formula, symmetry, system, method, remark, result
bare (1̄11) surface of monoclinic ZrO₂, -, "surface O atom (bonded to 2 Zr, and to W of the adsorbate; 0.1 Å above the adsorbate-free surface's top heavy atom) beside reacted WF6 (split into F5W (on O and Zr) and F (on Zr)), adsorbate coverage of 0.75 per nm²", r2SCAN on r2SCAN+rVV10 geometries, other products may be lower, "Bader charge on O in the ground state -1.16 e; QTAIM charge of O in the presence of the core hole, including the hole's charge -0.74 e"
the reaction CH3C(CH2)N* → CH3CCH2* + N* on N-terminated ε-TaN(10-11), -, -, optB88-vdW//rev-vdW-DF2, the same calculation in rev-vdW-DF2 missed its lab check, "E_TS − E_IS, with the adsorbed reactant as initial state 1.48 eV"
diamond cubic Si, Fd3̄m, "C_Si-Cᵢ complex, charge -1, spin 1/2, about C2v symmetry, nucleus: Si with 1 C at 1.89 Å and 3 Si at 2.35 to 2.42 Å, 1.89 Å from the atom with the most spin, mean of 2 alike", PBEsol on HSE06 geometries, the isotropic part lacks core polarization, ²⁹Si isotropic hf coupling (A_xx + A_yy + A_zz)/3 19.5 MHz; b(²⁹Si) (A∥ = a + 2b) -0.18 MHz
ordered Hf₀.₅Zr₀.₅O₂, P2₁, "Au_Zr, alloy with ordered site occupancies", DFT-HSE06, "spin-orbit coupling matters here, and is left out; less sure for a partly filled d or f shell; a charge may not be stable; the host's gap may be too narrow", transition level ε(+/0) measured from the VBM 1.33 eV; transition level ε(+/0) measured down from the CBM 4.42 eV; transition level ε(0/-) measured from the VBM 1.47 eV; transition level ε(0/-) measured down from the CBM 4.28 eV
diamond-cubic Ge, Fd3̄m, "Hᵢ, at the measured lattice, charge -1, C3v symmetry, local vibrational mode: the 2nd highest of 2, a bend or wag of H across its bond to Ge, 2-fold degenerate", DFT-r2SCAN, the cell may be too small, wave number within the harmonic approximation 744 cm⁻¹; vibrational wavenumber in the harmonic approximation using a cell with 64 sites and a single k point 770 cm⁻¹; harmonic wavenumber with deuterium substituted for the hydrogen atom of the defect 529 cm⁻¹
PSG with a 1:8 P:Si atomic ratio (modeled as Si₃₂P₄O₇₄), -, "one He atom, most favorable site in one cell, center to nearest glass atom 2.95 Å before insertion, shortest contact after insertion 2.96 Å for He–O, no thermal motion", r2SCAN+rVV10, the glass is a bond-switching model, harmonic vibrational frequency of the guest's highest mode with the glass atoms frozen 140 cm⁻¹; 2nd highest harmonic frequency of the guest (host atoms fixed) 100 cm⁻¹
the reaction SiH3CH3* → SiH2CH3* + H* on Co/Si-terminated CoSi(100), -, -, harmonic transition-state theory on r2SCAN+rVV10//rev-vdW-DF2, the same calculation in rev-vdW-DF2 missed its lab check on barriers; it probably has a faster way to split; the slab's lower magnetic state isn't used, "log₁₀ of the forward rate constant k_f (s⁻¹) at 200 °C 11.3; log₁₀ of the forward rate constant k_f (s⁻¹) at 300 °C 11.7; log₁₀ of the forward rate constant k_f (s⁻¹) at 400 °C 11.9; log10(k_rev/s⁻¹) at 300 °C, per site at unit coverages 8.7; log10 of the reactive sticking probability at 300 °C 0.0"
(2×2)-O_hcp/Ru(0001) at θ_O = 0.25, -, "O atom (bonded to C, and to Ru of the surface; one of 3 alike) of intact adsorbed tricarbonyl(2,3-dimethylbutadiene)ruthenium, adsorbate coverage of 0.99 per nm²", PBEsol ΔSCF on r2SCAN+rVV10 geometries, "its lab check passed, but had no case like this; at best metastable, as a reacted form is lower", "O 1s binding energy (referenced to the Fermi level, calibrated to one measured line) 531.27 eV"
alpha-GeSe, -, Mg_Ge, DFT-HSE06, -, sole stable charge state 0.00 e
InGaZnO₄ in the amorphous state, -, "O atom (bonded to 2 In and 1 Zn; 3.03 Å from the defect) at interstitial H (charge -1; as H on metal; nearest metals Zn at 1.7 Å, Zn at 1.7 Å, In at 2.6 Å, Ga at 3.3 Å and Zn at 3.3 Å)", DFT-r2SCAN, "not checked against measurements; a learned potential made the glass; usually not the lowest form at this charge; without the cell's charged background, about 0.2 eV higher per unit of positive charge; with the core hole its sign may differ", "initial-state O 1s binding energy relative to the average for oxygen in the defect-free film -0.56 eV; O 1s binding energy shift without final-state effects, relative to the same atom in the absence of the defect -0.01 eV"
amorphous HfO₂ film surface with an areal OH density of 6.7/nm², -, "reaction Hf(NMe2)4 → HfC8H24N4(H)* (in which the surface's O-H bond parts, with what it took from the surface in brackets; Hf(NMe2)4 = tetrakis(dimethylamido)hafnium) at a full inhibitor layer of methoxytrimethylsilane (bound by SiMe3(OMe) + H* → SiC3H9* + CH4O; 2.5 per nm²), slab cell with a surface area of 1.19 nm²", optB88-vdW//r2SCAN+rVV10, "not checked against measurements; a product has no bond to the surface, and might desorb; one patch of a glass that a learned potential made", reaction energy from the separated reactants to the adsorbed products -1.09 eV
bare β-Si3N4(0001), -, "C atom (bonded to H and 2 C, and to N of the surface) of intact adsorbed pyridine, coverage 0.67 per nm²", PBEsol ΔSCF on r2SCAN+rVV10 geometries, "not checked against measurements; the surface is metastable, as it has a lower form", "core-level C 1s binding-energy shift (relative to C bonded to H and 2 C in gaseous pyridine, 1.39 and 1.39 Å from its heavy neighbours) 0.56 eV"
Rh(Me-amd)(CO)2 adsorbed on Rh(111), -, "Me-amd: N,N'-dimethylacetamidinate", detailed balance with unit sticking on RPBE//rev-vdW-DF2, the same calculation in rev-vdW-DF2 missed its lab check on binding energies, log10 of the rate constant for desorption in s⁻¹ at 200 °C 10.3; log10 of the rate constant for desorption in s⁻¹ at 300 °C 12.0; log10 of the rate constant for desorption in s⁻¹ at 400 °C 13.2
hydrogenated amorphous SiC with 42 atomic percent hydrogen (simulated as Si₄₀C₄₄H₆₀), -, "reaction Si-H + HF → Si-F + H2 of one molecule with one Si-H bond, a single 1.49 Å bond taken as typical, Si under attack has 2 Si–H and 2 Si–C bonds, leaving H is bonded to 1 Si", r2SCAN+rVV10, the glass is a bond-switching model, "ZPVE contribution to the reactant-complex energy (w.r.t. the infinitely separated molecule and glass) 0.06 eV; transition-state ΔZPE with respect to the free molecule and the bare glass -0.02 eV; ΔE_ZPE for the reaction of the free gas with the empty glass, with the by-product removed to the gas phase -0.14 eV"
CO/TiN(100) with mixed N/Ti termination, -, -, rev-vdW-DF2, this method missed its lab check on binding energies, adsorption free energy in the harmonic approximation at 200 °C and 10 Pa 0.26 eV; adsorption free energy in the harmonic approximation at 300 °C and 10 Pa 0.48 eV; adsorption free energy in the harmonic approximation at 400 °C and 10 Pa 0.69 eV
the gas-phase dissociation NHBr → NH + Br, -, -, B2GP-PLYP-D3(BJ)//ωB97X-D3(BJ), not checked against measurements, bond dissociation energy at 0 K 2.03 eV
gas-phase electron-impact dissociative ionization e + AlCl₃(OH₂) → AlCl₃⁺ + H₂O + 2e, -, -, PBE0-D3(BJ)//ωB97X-D3(BJ), not checked against measurements, thermochemical threshold E_th(0 K) 12.30 eV
gaseous Hf(NHMe)4, -, name: tetrakis(methylamido)hafnium, ωB97X-D3(BJ), -, ZPE correction 5.823 eV
arsenic substituting for a single silicon atom 3.1 Å beneath the nickel-terminated (100) surface of delta-Ni₂Si, -, lattice parameters b < a < c, rev-vdW-DF2, "this method missed its lab check on pure metals; the clean slab may be magnetic; run without spin, though it may be magnetic", "substitution energy of As for Si (As referenced to gas-phase AsH₃ minus 3/2 H₂, Si to solid Si) 0.21 eV"
wurtzite AlN, P63mc, "C on N's site, charge 0, spin 1/2, about Cs symmetry, nucleus: Al with 3 N at 1.87 to 1.92 Å and 1 C at 1.95 Å, 1.95 Å from the atom with the most spin, mean of 2 alike", r2SCAN on HSE06 geometries, -, ²⁷Al quadrupolar coupling constant 4.13 MHz; Voronoi atomic spin population ρ 0.019 electrons
gas-phase reaction NbCl5 → NbCl4 + Cl, -, -, a collision-limit estimate on ωB97M(2)//PBE0-D3(BJ), not checked against measurements, log10 of an upper bound on the high-pressure rate constant in s⁻¹ at 200 °C -13.5; log10 of an upper bound on the high-pressure rate constant in s⁻¹ at 300 °C -8.1; log10 of an upper bound on the high-pressure rate constant in s⁻¹ at 400 °C -4.3
amorphous In-Ga-Zn-O (In:Ga:Zn = 10:1:1), -, "In atom (bonded to 6 O at 2.10 to 2.59 Å), pristine structure from quench run 2", r2SCAN with semicore states, "such values missed their lab check, which had only other elements; a learned potential made the glass", ¹¹⁵In NMR quadrupolar coupling parameter C_Q -259 MHz
electron-impact fragmentation of SnBrI₂ gas into the cation SnBrI⁺ and the atomic anion I⁻, -, -, r2SCAN-D4//ωB97X-D3(BJ), not checked against measurements, thermochemical threshold E_th(0 K) 7.06 eV
"an extra Au atom in hydrogenated amorphous silicon, with 10% H", -, "charge 0, mean over cells", HSE06 on r2SCAN geometries, not checked against measurements; a learned potential made the glass; charge or spin leaves the guest in some cells; a saddle is unconfirmed; an electronic state is unsure; a lower path may be missing, energy barrier to migrate 10 Å from the most stable site 1.77 eV